DFT results

## ordered Na₀.₇₅Li₀.₂₅I [R-3m]
PBE results
formation enthalpy: -1.35 eV atom⁻¹

## InAgTi₂ [P4mm]
LDA results
formation enthalpy: -0.08 eV atom⁻¹

## HfTi₂SrO₆ [R32]
MACE-MPA-0 (machine-learned potential) results
formation enthalpy: -3.08 eV atom⁻¹

## Co₃Rh₃MoTi [P-4m2]
revTPSS results
remark: doubtful: it includes the strain energy of another functional's geometry
formation enthalpy: -0.25 eV atom⁻¹

## Cr₂HfN₃ [I4/mmm]
r2SCAN results
remark: doubtful: it includes the strain energy of another functional's geometry
formation enthalpy: -1.21 eV atom⁻¹

## Si₄GeC₃ [P-43m]
PET-OMat-S (machine-learned potential) results
formation enthalpy: 0.19 eV atom⁻¹

## ordered AlP₀.₇₅As₀.₂₅ [P-4m2]
PBEsol results
formation enthalpy: -0.54 eV atom⁻¹

## ScBP₂ [P3m1]
LDA results
formation enthalpy: -0.28 eV atom⁻¹

## RuHfSr₂O₆ [I4/m]
PBEsol results
formation enthalpy: -2.69 eV atom⁻¹

## Ge2V3C3Sn2 [P3m1]
MS2 results
remark: doubtful: it includes the strain energy of another functional's geometry
formation enthalpy: 0.69 eV atom⁻¹

## CrTaHfN₃ [Imm2]
SevenNet-0 (machine-learned potential) results
formation enthalpy: -1.06 eV atom⁻¹

## ordered SrHf₀.₅Ti₀.₅O₃ [I4/m]
PBEsol results
formation enthalpy: -3.39 eV atom⁻¹

## Ni₂CoSi₆ [I4/mmm]
PBEsol results
remark: doubtful: it includes the strain energy of another functional's geometry
formation enthalpy: -0.52 eV atom⁻¹

## ordered SnS₀.₇₅Te₁.₂₅ [Pm]
r2SCAN results
remark: doubtful: it includes the strain energy of another functional's geometry
formation enthalpy: -0.22 eV atom⁻¹

## 39R-SiC [R3m]
LAK results
remark: doubtful: it includes the strain energy of another functional's geometry
formation enthalpy: -0.30 eV atom⁻¹
experiment: SiC (cubic, beta, F-43m): formation enthalpy -0.338 eV/atom (298.15 K)

## Ac₃Si [P6₃/mmc]
PET-OMat-S (machine-learned potential) results
formation enthalpy: -0.05 eV atom⁻¹